## BaSc2Zr (space group P-6m2)
DFT-PBE results
remark: doubtful
avg. Fermi velocity vF: 2.119 10⁵ m/s

## trigonal ordered CdS0.5Te0.5 (space group P3m1, no. 156)
PET-OMat-S (machine-learned potential) results
average volume per atom: 31.0 Å^3/atom